Calculated properties

[r2SCAN+rVV10] ordered Sn0.4375Ge0.5625 (P1): calculated gap between filled and empty levels = 0.000 eV
[HSE06] L12 Pd3Sn, Mo(Pd) center, 1-in-24 replacement: calculated gap between filled and empty levels = 0.000 eV
[DD-r2SCANH] TeO3 (R-3c), Hf(Te) center, 1-in-8 replacement: calculated gap between filled and empty levels = 0.000 eV, net spin moment of the cell = 2 μB, largest spin moment on one atom = 0.201 μB
[HSE12] Hf2S3Se (P3m1), neutral S vacancy (site 3 of 3), 24-atom cell: calculated gap between filled and empty levels = 0.000 eV
[AM05] B1 PbTe, Ru(Pb) center, 1-in-16 replacement: calculated gap between filled and empty levels = 0.188 eV
[HSE06] SnTaO3 (C2): calculated gap between filled and empty levels = 0.107 eV
[HISS] ordered Zr0.5Ti0.5I2, neutral V(I) center (site 2 of 4) in a sheet, 36 atoms per supercell: calculated gap between filled and empty levels = 1.108 eV, net spin moment of the cell = 1 μB, largest spin moment on one atom = 1.669 μB
[HSE06] stannite-type Cu2ZnGeSe4, Al(Cu) center, 1-in-10 replacement: calculated gap between filled and empty levels = 0.000 eV
[r2SCAN] TaAs (I41md), Ag(Ta) center, 1-in-18 replacement: calculated gap between filled and empty levels = 0.000 eV
[HSE06] ZrPdSi (Pnma), As(Si) center, 1-in-8 replacement: calculated gap between filled and empty levels = 0.000 eV
[DSH] cubic diamond (C), Ni(C) center, 1-in-54 replacement: calculated gap between filled and empty levels = 0.000 eV
[r2SCAN] In4Ga3Sb7 (Imm2), neutral V(Ga) center (site 2 of 3), 28 atoms per supercell: calculated gap between filled and empty levels = 0.000 eV